Calculated properties

WC predicts that ScSbGa2O6 (space group Pcc2, no. 27) (remark: doubtful: it includes the strain energy of another functional's geometry) has an energy of mixing from ScGaO3 and SbGaO3 in the Pcca structure of 14.49 meV/atom.